When Hf<sub>11</sub>N<sub>12</sub> (R-3m) is calculated with DFT-r2SCAN, the E<sub>f</sub> is -1.82 eV/atom.